## ordinary Ga–O bond near the interface between the SiO₂ film and the polar surfaces of GaN, 0.0 Å into the GaN from interface 1, the Ga face, (0001), of GaN against SiO2, total charge 0, reaction: Ga-O + H2O → Ga-OH + H-O
HISS results
remark: one path at one site in one model; not checked against measurements
forward barrier height: 0.17 eV

## regular Si-Si bond site near the interface in model 2 of the SiO₂/Si(001) stack, 1.9 Å into the Si from interface 1, total charge 0, reaction: Si-Si + NH3 → Si-NH2 + H-Si
HISS results
remark: one path at one site in one model; an end point may not be fully relaxed; more than one step, with one saddle converged; the path dips below its start; not checked against measurements
forward barrier height: 1.94 eV